DFT results

Crystal	Symmetry	System	Theory	Strain energy per atom [meV per atom]	Longitudinal stress in uniaxial tension (+) or compression (−) [GPa]
alpha-GeTe	R3m	+2.4% uniaxial strain along [0001]	GGA-PBE	0.974	0.611